CuAuV2O6 (space group R3) | MACE-MPA-0 (machine-learned potential) (remark: doubtful: the cell and its end members may not have kept one structure) | CuVO3–AuVO3 mixing energy (R-3 endmembers as reference) 21.91 meV atom⁻¹